Calculated properties

Task: estimate the DFT-r2SCAN result for LiCaSb (space group Pnma, No. 62).
Answer: enthalpy of formation -1.11 eV/atom

Q: What does DFT-HSE06 give for RbPb2F5 (space group Immm, No. 71)?
A: The magnetic moment is 0.00 Bohr magnetons per atom.

Q: What does DFT-r2SCAN give for KSb(BO3)2 (space group R-3, No. 148)?
A: The enthalpy of formation is -2.22 eV/atom.

Task: estimate the DFT-r2SCAN result for AcNi2Sb2 (space group P4/nmm, No. 129) (element: Ni).
Answer: mean Ni 2p3/2 core-level shift due to screening -0.08 eV

Q: What does rev-vdW-DF2 give for HfReSi (space group P-62m, No. 189)?
A: The enthalpy of formation is -0.76 eV/atom.

Task: estimate the DFT-r2SCAN result for Li2MgGa2 (space group R-3m).
Answer: room-temperature resistivity 27.1 μΩ-cm

Q: What does r²SCAN+rVV10 give for HgNiBr4 (space group R-3m, No. 166) (remark: the magnetic order is undecided)?
A: The maximum local moment m_max is 1.55 μB, the μ0M is 0.15 T and the energetic preference for ferromagnetism over the lowest-lying alternative ordering is 0.0 meV per magnetic atom.

Task: estimate the DFT-r2SCAN result for LaBi3O4S2 (space group C2/m, No. 12).
Answer: enthalpy of formation -1.65 eV/atom

Q: What does r²SCAN+rVV10 give for dicesium trisulfide (space group Cmc2_1, No. 36)?
A: The min ω_opt(Γ) is 30 cm⁻¹, the highest Γ-point phonon frequency including LO–TO splitting is 466 cm⁻¹ and the mean polar phonon frequency is 69 cm⁻¹.

Q: What does phonons alone in PBEsol, at 300 K give for ThPt (space group Cmcm, No. 63)?
A: The electron mean free path λ (300 K) is 8.6 nm.

Task: estimate the DFT-r2SCAN result for NaLi2As (space group P63/mmc).
Answer: calculated density 2.40 g/cm³, decomposition energy ΔEd (compound minus competing phases) 90 meV/atom and cohesive energy 2.42 eV/atom

Q: What does r²SCAN+rVV10 give for SrZn2N2 (space group P-3m1, No. 164)?
A: The bulk modulus K is 126 GPa.